Computed values

Compound, System, Theory, Remark, Result
clean TiN(100) surface, "reaction Mo(cht)(CO)3 → Mo(cht)(CO)2* + CO* (Mo(cht)(CO)3 = tricarbonyl(cycloheptatriene)molybdenum) at a full inhibitor layer of aniline (bound by aniline → C6H6N* + ½ H2; 4.5 per nm²), 1.78 nm² periodic slab, gas held at 10 Pa", transition-state theory on r2SCAN+rVV10, "not checked against measurements; from a constrained structure, not a true saddle; the inhibitors move aside, over an unknown barrier; with estimated vibrations", log10 of the prefactor of the reaction from the adsorbed state in s⁻¹ (250 °C) 10.8; log10 of the rate constant of the reaction from the adsorbed state in s⁻¹ (250 °C) -34.6
bare Cu(111), "bis(ethylcyclopentadienyl)ruthenium adsorbed on a full inhibitor layer of 1-hexene (bound by BuCHCH2 → C6H11* + ½ H2; 2.7 per nm²), less one molecule per cell,, 1.48 nm² cell", rev-vdW-DF2//r2SCAN+rVV10, "not checked against measurements; the inhibitors move aside, over an unknown barrier", molecular adsorption energy (negative if bound) -1.04 eV